Crystal	Symmetry	Functional	Result
YPd3O6	Cmmm	DFT (r2SCAN)	elastic stiffness C11 333 GPa; elastic stiffness C12 166 GPa; elastic stiffness C13 123 GPa; elastic stiffness C22 326 GPa; elastic stiffness C23 127 GPa; elastic stiffness C33 281 GPa
Ba2 O3 Sr1	P-3m1, no. 164	DFT (r2SCAN)	elastic stiffness C11 134 GPa; elastic stiffness C12 51.4 GPa; elastic stiffness C13 54.3 GPa; elastic stiffness C33 138 GPa; elastic stiffness C44 45.4 GPa; elastic stiffness C14 4.1 GPa
Tutton salt Cs2Mg(SeO4)2·6H2O	-	DFT (r2SCAN)	elastic stiffness C46 -0.1 GPa
Al1 Co1 Cu1 Zr1	F-43m, no. 216	DFT (r2SCAN)	elastic stiffness C11 212 GPa; elastic stiffness C12 105 GPa; elastic stiffness C44 82.2 GPa
La1 P1 S4	P2_1/m, no. 11	r2SCAN+rVV10	elastic stiffness C46 2.7 GPa
O4 S1 Zn1	Cmcm, no. 63	DFT (r2SCAN)	elastic stiffness C11 206 GPa; elastic stiffness C12 63.5 GPa; elastic stiffness C13 53.9 GPa; elastic stiffness C22 139 GPa; elastic stiffness C23 37.1 GPa; elastic stiffness C33 101 GPa
Al1 Co1 Pt1 Ti1	F-43m, no. 216	DFT (r2SCAN)	elastic stiffness C11 260 GPa; elastic stiffness C12 153 GPa; elastic stiffness C44 129 GPa
InSn2S4	Cmmm	DFT (r2SCAN)	elastic stiffness C11 77.7 GPa; elastic stiffness C12 23.2 GPa; elastic stiffness C13 42.8 GPa; elastic stiffness C22 115 GPa; elastic stiffness C23 30.7 GPa; elastic stiffness C33 98.4 GPa
La4SiTe2S	P2/m	r2SCAN+rVV10	elastic stiffness C11 107 GPa; elastic stiffness C12 32.8 GPa; elastic stiffness C13 49.7 GPa; elastic stiffness C22 110 GPa; elastic stiffness C23 50.7 GPa; elastic stiffness C33 98.3 GPa
Ba1 Ir1	P6_3/mmc, no. 194	DFT (r2SCAN)	elastic stiffness C11 78.2 GPa; elastic stiffness C12 40.8 GPa; elastic stiffness C13 35.5 GPa; elastic stiffness C33 245 GPa; elastic stiffness C44 9.9 GPa
B-Ta2O5	-	DFT (r2SCAN)	elastic stiffness C44 132 GPa; elastic stiffness C55 58.3 GPa; elastic stiffness C66 66.2 GPa; elastic stiffness C15 -22.8 GPa; elastic stiffness C25 -27.9 GPa; elastic stiffness C35 -38.0 GPa
C25H28O4	P1, no. 1	r2SCAN+rVV10	elastic stiffness C44 7.7 GPa; elastic stiffness C55 3.5 GPa; elastic stiffness C66 5.1 GPa; elastic stiffness C14 0.3 GPa; elastic stiffness C15 0.8 GPa; elastic stiffness C16 -0.8 GPa
BaPO3F	P21/c	DFT (r2SCAN)	elastic stiffness C11 76.6 GPa; elastic stiffness C12 36.7 GPa; elastic stiffness C13 44.1 GPa; elastic stiffness C22 81.8 GPa; elastic stiffness C23 45.9 GPa; elastic stiffness C33 75.3 GPa
Ca2 Mg1 Zn6	P-3m1, no. 164	DFT (r2SCAN)	elastic stiffness C11 76.4 GPa; elastic stiffness C12 33.1 GPa; elastic stiffness C13 43.7 GPa; elastic stiffness C33 81.2 GPa; elastic stiffness C44 24.1 GPa; elastic stiffness C14 16.1 GPa
Ir1 La4 Ni3	Pmm2, no. 25	DFT (r2SCAN)	elastic stiffness C11 98.1 GPa; elastic stiffness C12 57.0 GPa; elastic stiffness C13 46.6 GPa; elastic stiffness C22 84.0 GPa; elastic stiffness C23 63.6 GPa; elastic stiffness C33 67.7 GPa
Ba2 Fe6 O11	Pnnm, no. 58	r2SCAN+U	elastic stiffness C11 169 GPa; elastic stiffness C12 68.0 GPa; elastic stiffness C13 80.7 GPa; elastic stiffness C22 131 GPa; elastic stiffness C23 62.8 GPa; elastic stiffness C33 185 GPa
Zr4AlC2	Cmcm	DFT (r2SCAN)	elastic stiffness C11 291 GPa; elastic stiffness C12 103 GPa; elastic stiffness C13 80.2 GPa; elastic stiffness C22 258 GPa; elastic stiffness C23 101 GPa; elastic stiffness C33 254 GPa
B10 Ni1 Y2	Pbam, no. 55	DFT (r2SCAN)	elastic stiffness C11 349 GPa; elastic stiffness C12 163 GPa; elastic stiffness C13 55.1 GPa; elastic stiffness C22 366 GPa; elastic stiffness C23 46.5 GPa; elastic stiffness C33 493 GPa
half-Heusler GdPdBi	-	r2SCAN+rVV10	elastic stiffness C11 145 GPa; elastic stiffness C12 60.3 GPa; elastic stiffness C44 42.0 GPa
Ca6ZrO8	Fm-3m	DFT (r2SCAN)	elastic stiffness C11 204 GPa; elastic stiffness C12 60.5 GPa; elastic stiffness C44 74.6 GPa
Ag1 Ba8 Pt3	R-3m, no. 166	r2SCAN+rVV10	elastic stiffness C11 31.7 GPa; elastic stiffness C12 12.4 GPa; elastic stiffness C13 9.5 GPa; elastic stiffness C33 14.4 GPa; elastic stiffness C44 4.6 GPa; elastic stiffness C14 1.4 GPa
F12 Mn1 Ta2	P-1, no. 2	r2SCAN+U+rVV10	elastic stiffness C45 0.1 GPa; elastic stiffness C46 0.2 GPa; elastic stiffness C56 -4.8 GPa
Ag1 Au2 Sn4	C2/m, no. 12	DFT (r2SCAN)	elastic stiffness C46 13.7 GPa
Sc2Rh5Ge	Pbam	DFT (r2SCAN)	elastic stiffness C11 316 GPa; elastic stiffness C12 111 GPa; elastic stiffness C13 146 GPa; elastic stiffness C22 299 GPa; elastic stiffness C23 168 GPa; elastic stiffness C33 283 GPa